Within HSE06, Fe at an interstitial site in c-boron phosphide is found to have a closest iron–boron distance, charge state +1 of 2.03 Å and a closest iron–boron distance, charge state 0 of 2.01 Å.